Computed values

## YScSi2O7 [C2, monoclinic]
DFT-r2SCAN results
length of lattice vector a: 6.720 angstrom
cell parameter along the b axis: 8.694 angstrom
unit-cell parameter c: 4.690 angstrom